DFT results

Ca<sub>5</sub>Bi<sub>3</sub>O (I4/mcm), (213) face; r2SCAN; γ<sub>surf</sub> 0.66 J/m^2